DFT results

Formula  Space group  System  Functional  Remark  Result
interstitial H in a stack of amorphous SiO2 between TiN(001) electrodes with 1.7 more O per nm²  -  3.2 Å inside the electrode from interface 1, 8.6×10¹³ per cm²  HSE06 hybrid DFT  one site in one model  qB(H), the net Bader charge -0.40 e
monolayer h-BN  -  etch step ClF3(g) → ClF2 (near the surface, with no covalent bond to it) + F (on 1 B), where the ClF2 is held as an anion (ClF3 breaking its Cl-F bond), computational cell spanning 1.35 nm² in the surface plane  rev-vdW-DF2//r2SCAN+rVV10  not checked against measurements  ΔE_ads prior to reaction (< 0 when bound) -0.44 eV; energy change on forming the product from the separated reactants -0.25 eV
gas-phase ion-pair formation e⁻ + Rh(MeCp)(cod) → Rh(cod)⁺ + MeCp⁻ + e⁻  -  cod: 1,5-cyclooctadiene  ωB97M-V//ωB97X-D3(BJ)  not checked against measurements  thermochemical threshold at 0 K 8.26 eV
antipolar orthorhombic Pbca HfO2 with a titanium cation fraction of 6.25%  -  Hf30Ti2O64 SQS supercell, one configuration, matched to the polar phase's (111) plane at -1% biaxial strain, own lowest-energy orientation  r2SCAN+rVV10  not checked against measurements  shortest pseudocubic lattice parameter 4.960 angstrom; intermediate axis length of the pseudocubic unit cell 5.017 angstrom; long-axis lattice parameter of the pseudocubic cell 5.191 angstrom
the gas-phase dissociative electron attachment e⁻ + AsH2(OtBu) → AsH(OtBu) + H⁻  -  -  B2GP-PLYP-D3(BJ)//ωB97X-D3(BJ)  not checked against measurements  thermochemical threshold at 0 K 2.30 eV
β-gallium oxide  C2/m  interstitial N (N_i), -1 charge state, 3-fold coordinated O site, Cs symmetry  HSE06 at r2SCAN's lattice  -  N–O bond length at the defect 1.414 angstrom
gas-phase dissociative ionization e⁻ + EtCOOH → CH3CH2CO + OH⁺ + 2 e⁻  -  parent molecule: propionic acid  B2GP-PLYP-D3(BJ)//ωB97X-D3(BJ)  this method's mean absolute error is over its lab check's limit  thermochemical threshold at 0 K 17.50 eV
low quartz (silica)  -  B–Ge defect pair (B_Si–Ge_Si), charge +1, spin 1, about C1 symmetry, nucleus: Si with 4 O at 1.59 to 1.69 Å, 1.69 Å from the atom with the most spin  r2SCAN on HSE06 geometries  HSE06, which gave the structure, may spread the hole too far  Voronoi atomic spin population ρ -0.010 electrons